Within r²SCAN, orthorhombic Ba2Sc2Ag2S4TeSe (space group #38) (remark: doubtful: the cell and its end members may not have kept one structure) is found to have a BaScAgS2Se–BaScAgS2Te mixing energy (Cmcm endmembers as reference) of 7.065 meV/atom.